DFT results

hybrid DFT (HSE06) predicts that C replacing O, plus added H, near the interface of an amorphous SiO2 layer on amorphous InGaZnO4 (z = 6.4 Å into amorphous InGaZnO4, with z = 0 at interface 2) (remark: one site in one model; the glass itself may hold the carrier; includes a wider rearrangement of the stack; an unsure charge correction; its depth differs with its charge; this method missed its lab check) has an Et − Ev (+7/+5), a-InGaZnO4 of 2.23 eV.